BeTe (space group F-43m), -0.8% biaxial strain in the (111) plane
functional: DFT-PBEsol
hole mass (harmonic mean over directions): 0.277 m_e
energy relative to the unstrained cell: 1.284 meV/atom
mean in-plane stress, positive in tension: -1.183 GPa

triclinic HgIn2PbI3Cl (space group P1, #1), P1-ordered, unlike-pair fraction 40%
functional: DFT-PBEsol
hole mass (harmonic mean over directions): 0.479 m_e
energy relative to the Cm order with 42% unlike pairs: 9.292 meV/atom

monoclinic TiSnPt2S8 (space group C2/m, #12), +1.6% [001] uniaxial strain
functional: GFN1-xTB (tight binding)
hole mass (harmonic mean over directions): 0.703 m_e
energy relative to the unstrained cell: 0.685 meV/atom
uniaxial stress, positive in tension: 0.747 GPa

triclinic C7H10NO5P (space group P-1, #2)
functional: optB86b-vdW
remark: doubtful
hole mass (harmonic mean over directions): 3.023 m_e